First-principles data

According to HSE06 + spin-orbit coupling, electrons in the conduction band of arsenic triselenide (space group P$\bar{1}$, no. 2) has a Seebeck coefficient at 900 K and a carrier concentration of 1e+18 cm⁻³ of -652 μV K⁻¹, a Seebeck coefficient at 900 K and a carrier concentration of 1e+19 cm⁻³ of -454 μV K⁻¹, a Seebeck coefficient at 900 K and a carrier concentration of 1e+20 cm⁻³ of -260 μV K⁻¹ and a Seebeck coefficient at 900 K and a carrier concentration of 1e+21 cm⁻³ of -92 μV K⁻¹. According to r2SCAN+rVV10, GeAs4Se8 (space group F-43m) (remark: without LO-TO splitting) has a top zone-centre optical mode of 262 cm⁻¹. According to PBEsol + spin-orbit coupling, ScTeS (space group Cmcm, no. 63) has a phonon cutoff energy of 38 meV. At the r²SCAN level, Nd2O2S (space group P-3m1) shows an average LO phonon energy of 56 meV. According to HSE06 + spin-orbit coupling, electrons in the conduction band of Ba$_3$Si$_4$P$_6$ (space group P2$_1$/m, no. 11) has a Seebeck coefficient at room temperature and a carrier concentration of 1e+18 cm⁻³ of -446 μV K⁻¹, a Seebeck coefficient at room temperature and a carrier concentration of 1e+19 cm⁻³ of -253 μV K⁻¹, a Seebeck coefficient at room temperature and a carrier concentration of 1e+20 cm⁻³ of -95 μV K⁻¹ and a Seebeck coefficient at room temperature and a carrier concentration of 1e+21 cm⁻³ of -23 μV K⁻¹. At the r²SCAN level, LaVO4 (space group P21/c) shows an E above hull of 10 meV/atom, a cohesive energy E$_c$ of 6.60 eV atom⁻¹ and a density ρ of 5.04 g cm⁻³. According to r2SCAN+rVV10 and r2SCAN, Ag$_3$VSe$_3$S (space group R3m, no. 160) has a Fröhlich coupling constant α for holes of 0.291, a polaron binding energy E$_p$ (holes) of 6.5 meV, a hole polaron effective mass of 0.69 m₀ and an average LO phonon energy of 22 meV. According to r2SCAN and r2SCAN+rVV10, CsLiBr$_2$ (space group P4/nmm, no. 129) has a total (electronic + ionic) dielectric constant of 6.6. According to r2SCAN+rVV10, CdZn4Te4S (space group Imm2) (at 300 K) has a lattice heat conductivity of 8.5 W m⁻¹ K⁻¹, a phonon thermal conductivity of the isotopically pure crystal of 8.8 W m⁻¹ K⁻¹, a phonon thermal conductivity κ$_{ph}$ in grains of size 100 nm of 3.7 W m⁻¹ K⁻¹, a lattice contribution to the thermal diffusivity of 5.9 mm²/s, a constant-volume heat capacity of 1.45 MJ/(m³ K) and a heat-capacity-weighted anharmonic linewidth-to-frequency ratio in percent of 1.1. At the r²SCAN level, thallium indium disulfide-III (space group P6$_3$/mmc, no. 194) shows a mean Tl on-site force constant of 25 N/m, a mean In on-site force constant of 111 N/m and a mean S on-site force constant of 85 N/m. According to r2SCAN + spin-orbit coupling, holes in In$_3$GaP$_4$ (space group P$\bar{4}$3m, no. 215) has a maximum PF/τ at room temperature of 15 ×10¹⁰ W/(m K² s), a maximum PF/τ at 600 K of 43 ×10¹⁰ W/(m K² s) and a maximum PF/τ at 900 K of 78 ×10¹⁰ W/(m K² s). At the r2SCAN+rVV10 level, rhombohedral cesium germanium bromide (space group R3m, no. 160) shows a Cs RMS displacement per axis at 298 K of 0.208 angstrom, a Ge RMS displacement per axis at 298 K of 0.135 angstrom and a Br RMS displacement per axis at 298 K of 0.200 angstrom. At the r2SCAN+U level, rutile-type vanadium(II) fluoride shows a square root of the c-axis mean-square displacement (MSD) of V at 298 K of 0.076 angstrom, a √⟨u_⊥c²⟩ of V at 298 K of 0.079 angstrom, a square root of the c-axis mean-square displacement (MSD) of F at 298 K of 0.092 angstrom and a √⟨u_⊥c²⟩ of F at 298 K of 0.116 angstrom. According to HSE06 + spin-orbit coupling, holes in HgCd$_2$S$_3$ (space group Cmc2$_1$, no. 36) has a Seebeck coefficient at room temperature and a carrier concentration of 1e+18 cm⁻³ of 559 μV K⁻¹, a Seebeck coefficient at room temperature and a carrier concentration of 1e+19 cm⁻³ of 362 μV K⁻¹, a Seebeck coefficient at room temperature and a carrier concentration of 1e+20 cm⁻³ of 181 μV K⁻¹ and a Seebeck coefficient at room temperature and a carrier concentration of 1e+21 cm⁻³ of 59 μV K⁻¹. At the HSE06 + spin-orbit coupling level, holes in Heusler Ru2TiSn (space group Fm-3m) shows a maximum PF/τ at room temperature of 6.9 ×10¹⁰ W/(m K² s), a maximum PF/τ at 600 K of 17 ×10¹⁰ W/(m K² s) and a maximum PF/τ at 900 K of 29 ×10¹⁰ W/(m K² s). According to r2SCAN+U, Sr2Ni(SeO3)3 (space group P-1) has an RMS atomic displacement (Se, a axis, 298 K) of 0.096 angstrom, a u$_{rms}$(Se) along b at 298 K of 0.088 angstrom, a square root of the c-axis mean-square displacement (MSD) of Se at 298 K of 0.091 angstrom, an RMS atomic displacement (O, a axis, 298 K) of 0.121 angstrom, a u$_{rms}$(O) along b at 298 K of 0.122 angstrom and a square root of the c-axis mean-square displacement (MSD) of O at 298 K of 0.120 angstrom.